RbSH (space group I4/m) was studied in r2SCAN+rVV10, where its formation energy equals -0.93 eV/atom. Measurements on RbSH (R-3m) find a formation enthalpy of -268.2 kJ/mol (298 K). Within DFT-PBEsol, Ag2Lu (space group I4/mmm) is found to have a density of 11.09 g/cm³, an energy above competing phases of -53 meV/atom and a states at Fermi level of 0.33 per eV per atom. H12O4HfTaF12 (space group P-1) was studied in r2SCAN+rVV10 (remark: the magnetic order is undecided), where its magnetic moment equals 0.03 μB/atom. Within G₀W₀@r2SCAN (with r2SCAN's spin-orbit coupling added), PbRb2O2 (space group P-1) is found to have a calculated least direct gap by G0W0 with spin-orbit coupling of 3.47 eV and a calculated excess of the least direct gap over the band gap by G0W0 with spin-orbit coupling of 0.00 eV. Within DFT-r2SCAN, Rh2ZnSi (space group Fm-3m) is found to have a formation energy of -0.69 eV/atom. Within DFT-r2SCAN, Cu3Pd2 (space group R-3m) is found to have a formation energy of -0.06 eV/atom. Within DFT-r2SCAN, NiNaAsO4 (space group R-3) is found to have a volume of 13.3 Å³/atom. Within DFT-r2SCAN, Sc2CS (space group R-3m) is found to have a formation energy of -1.55 eV/atom. Within DFT-r2SCAN, a (2 0 1) slab of B20 RhSi (space group P2_13) is found to have a surface energy of 1.74 J/m2. orthorhombic Ta2Bi2CaO9 was studied in G₀W₀@r2SCAN (with r2SCAN's spin-orbit coupling added), where its calculated least direct gap by G0W0 with spin-orbit coupling equals 4.63 eV and its calculated excess of the least direct gap over the band gap by G0W0 with spin-orbit coupling equals 0.03 eV. A (1 0 1) slab of cristobalite-like GeSe2 (space group I-42d) was studied in r2SCAN+rVV10, where its surface energy equals 0.55 J/m2. Within DFT-r2SCAN, a (10-10) slab of Ga3ZnTi5 (space group P6_3/mcm) is found to have an adsorption energy of CO by r2SCAN of -2.922 eV. Cu3BSe4 (space group I-42m) was studied in DFT-r2SCAN, where its bulk modulus equals 85 GPa. Within DFT-r2SCAN, a (1 1 1) slab of Zn7MgCu16Ge8S32 (space group P-42m) (remark: may be polar) is found to have a surface energy of 0.59 J/m2. Within DFT-r2SCAN, the (100) surface of Mg16SbS15 (space group Fmm2) is found to have a surface energy of 0.72 J/m2. A (0 1 0) slab of RhLi3H4 (space group Cmcm) was studied in DFT-r2SCAN, where its surface energy equals 0.38 J/m2.